1. hydroxylated α-cristobalite SiO<sub>2</sub>(101) (4.9 OH/nm², single silanols), etch step (*O)SiF3 + HCOOH(g) → *OH + SiF3(OCHO)(g) (HCOOH breaking the last Si-O back bond; once the site has reacted with 2 HF), 1.63 nm² supercell: HSE06-D3(BJ)//r2SCAN+rVV10 (remark: the saddle covers only a later part of the step; the saddle may be that of another motion) computed E<sub>g</sub> of the thin slab at the TS, surface states included 7.37 eV